Calculations on Fe on Al's site in Ga7AlAs8 (F-43m) (an ordered alloy) with DFT (r2SCAN) yield an unpaired electron number in the q = 0 state of 5, an unpaired electron number in the q = -1 state of 4, an on-site magnetic moment of Fe in the 0 charge state, integrated over the PAW sphere of 3.57 Bohr magnetons and an on-site magnetic moment of Fe in the -1 charge state, integrated over the PAW sphere of 3.26 Bohr magnetons.

Calculations on Ni_Y in YAG (Y3Al5O12) with DFT (r2SCAN) yield an unpaired electron number in the q = +2 state of 3, an unpaired electron number in the q = -1 state of 2, an unpaired electron number in the q = -2 state of 1, an on-site magnetic moment of Ni in the -1 charge state, integrated over the PAW sphere of 1.68 Bohr magnetons and an on-site magnetic moment of Ni in the -2 charge state, integrated over the PAW sphere of 0.98 Bohr magnetons.

With r²SCAN+rVV10, we obtain for Fe_Zn in ordered Mg0.5Zn0.5Se (P-4m2) (ordered alloy) an unpaired electron number in the q = +1 state of 5, an unpaired electron number in the q = 0 state of 4, an on-site magnetic moment of Fe in the +1 charge state, integrated over the PAW sphere of 3.74 Bohr magnetons and an on-site magnetic moment of Fe in the 0 charge state, integrated over the PAW sphere of 3.45 Bohr magnetons.

With r²SCAN+rVV10, we obtain for Ti_i in antimonselite (Sb2Se3) (remark: the spin is unsure; a lower state may be missing) an unpaired electron number in the q = +4 state of 0.0, an unpaired electron number in the q = +3 state of 1, an unpaired electron number in the q = +2 state of 2, an unpaired electron number in the q = 0 state of 0.0, an unpaired electron number in the q = -1 state of 1 and an unpaired electron number in the q = -2 state of 0.0.

Calculations on Br_O in trigonal LiNbO3 with DFT (r2SCAN) yield an unpaired electron number in the q = +7 state of 0.0, an unpaired electron number in the q = +5 state of 0.0, an unpaired electron number in the q = +1 state of 0.0 and an unpaired electron number in the q = 0 state of 1.

Calculations on Li_Zn in ordered Mg0.25Zn0.75Se (P-43m) (ordered alloy) with DFT (r2SCAN) yield an unpaired electron number in the q = 0 state of 1 and an unpaired electron number in the q = -1 state of 0.0.

With DFT (r2SCAN), we obtain for C_i in monoclinic HfO2 (P2_1/c) (remark: the spin is unsure; a lower state may be missing) an unpaired electron number in the q = -2 state of 0.0.

With r²SCAN+rVV10, we obtain for Ta_Ga in ordered Ga0.5Al0.5Sb (P-4m2) (ordered alloy) (remark: the spin is unsure) an unpaired electron number in the q = +1 state of 1, an unpaired electron number in the q = 0 state of 2, an on-site magnetic moment of Ta in the +1 charge state, integrated over the PAW sphere of 0.68 Bohr magnetons and an on-site magnetic moment of Ta in the 0 charge state, integrated over the PAW sphere of 1.22 Bohr magnetons.